Computed values

r2SCAN meta-GGA run on Ag5Cd8 [I-43m] finished: formation enthalpy = -0.06 eV/atom; vs lab value: formation enthalpy = -76.1 kJ/mol (298 K)
r²SCAN+rVV10 run on ScTeSe [Cmcm, No. 63] finished: formation enthalpy = -1.43 eV/atom
r2SCAN meta-GGA run on ZrMoC₂ [R3̄m, No. 166] finished: formation enthalpy = -0.42 eV/atom
r²SCAN+U run on Mn(NO₃)₂ [Pa3̄, No. 205] finished: formation enthalpy = -0.80 eV/atom; vs lab value: Mn(NO3)2 (orthorhombic): formation enthalpy = -576.3 kJ/mol, or -0.6637 eV/atom
r2SCAN meta-GGA run on K₃NpO₄(O₂) [P2₁/c, No. 14] finished: formation enthalpy = -2.15 eV/atom
r2SCAN meta-GGA run on FeRh₆In₃ [P2₁/m, No. 11] finished: formation enthalpy = -0.28 eV/atom
r2SCAN meta-GGA run on CuHg2InSe4 [Cm] finished: formation enthalpy = -0.39 eV/atom
r²SCAN+rVV10 run on BaCaBi3 [Pnna] finished: formation enthalpy = -0.85 eV/atom